Simulation summary

Stillinger-Weber (force field) predicts that 15R-SZn has a relative energy E_rel (reference: P63mc structure) of -0.01 meV/atom.